Task: estimate the r2SCAN+SOC result for ScNi4As2 (P42/mnm).
Answer: density of states N(E) averaged over approximately EF ± 0.4 eV 0.708 states/eV per atom

Task: estimate the OFR2 result for a neutral missing Y atom in Y3GaO (Pm-3m) (40-atom supercell).
Answer: density of states N(E) averaged over approximately EF ± 0.4 eV 0.559 states/eV per atom

Q: What does rVV10 give for a neutral missing Se atom (next to 2 Mo and 1 Sn) in SnMoSe4 (Cm) (36-atom supercell)?
A: The density of states N(E) averaged over approximately EF ± 0.4 eV is 0.487 states/eV per atom.

Q: What does hybrid DFT (HSE06) give for VCo3Si5 (I-4m2)?
A: The density of states N(E) averaged over approximately EF ± 0.4 eV is 0.257 states/eV per atom.

Task: estimate the DFT (PBEsol) result for a Sb atom occupying a Pt lattice site (next to 2 Cu and 10 Pt) in Pt7Cu (Fm-3m) (1 out of 28).
Answer: density of states N(E) averaged over approximately EF ± 0.4 eV 1.044 states/eV per atom

Task: estimate the DFT (PBEsol) result for K3N (P63/mcm).
Answer: density of states N(E) averaged over approximately EF ± 0.4 eV 0.828 states/eV per atom

Q: What does vdW-DF-C09 give for Ba2Nb5O9 (P4/mmm)?
A: The density of states N(E) averaged over approximately EF ± 0.4 eV is 0.200 states/eV per atom.

Q: What does DFT (r2SCAN) give for neutral interstitial O in Ni6ZnAl8 (R-3) (60-atom supercell) (remark: doubtful)?
A: The density of states N(E) averaged over approximately EF ± 0.4 eV is 0.316 states/eV per atom.

Q: What does DFT (PBEsol) give for a Bi atom occupying a Sn lattice site in YRh3Sn2 (P6mm) (1 out of 12)?
A: The density of states N(E) averaged over approximately EF ± 0.4 eV is 0.329 states/eV per atom.

Q: What does r2SCAN+SOC give for Ba9Ga4 (I4/m)?
A: The density of states N(E) averaged over approximately EF ± 0.4 eV is 1.079 states/eV per atom.

Task: estimate the HSE12s result for La5P4Sb (C2/m).
Answer: density of states N(E) averaged over approximately EF ± 0.4 eV 0.089 states/eV per atom

Task: estimate the DFT (r2SCAN) result for Hf3Ir5B2 (P4/mbm).
Answer: density of states N(E) averaged over approximately EF ± 0.4 eV 0.271 states/eV per atom